{"formula": "alpha-Al2O3", "sg": "R-3c", "case": "Cl on O's site next to Zn on Al's site, charge +1, spin 1/2, about C1 symmetry, nucleus: Al with 5 O at 1.78 to 2.03 Å and 1 Cl at 2.25 Å, 2.03 Å from the atom with the most spin", "xc": "PBEsol on HSE06 geometries", "remark": "the sign means little, as η is near 1", "²⁷Al C_Q [MHz]": 4.58}
{"formula": "a-Ga-Zn-O (cation ratio Ga:Zn = 5:1)", "case": "O atom (bonded to 3 Ga and 1 Zn; 2.73 Å from the defect) at interstitial H (charge -1; as H on metal; nearest metals Ga at 1.7 Å, Ga at 1.9 Å, Ga at 2.7 Å, Ga at 3.3 Å and Ga at 3.4 Å)", "xc": "r2SCAN", "remark": "not checked against measurements; a learned potential made the glass; usually not the lowest form at this charge; without the cell's charged background, about 0.2 eV higher per unit of positive charge; with the core hole its sign may differ", "initial-state oxygen 1s core-electron binding energy minus its mean value in the film without defects [eV]": 0.01, "initial-state O 1s core-level binding energy shift relative to the same atom in the defect-free structure [eV]": -0.06}